Calculated properties

PET-OMat-S (machine-learned potential) predicts that a (100) slab of AlAs2In2Sb (I-4m2) (4.3 Å thick) has a surface energy of 0.38 J/m².